First-principles data

hcp Zr (-1% [112̄0] uniaxial strain) was studied in PET-OMat-S (machine-learned potential) (remark: without LO-TO splitting), where its highest phonon wavenumber at q = 0 (without LO–TO splitting) equals 136 cm^-1.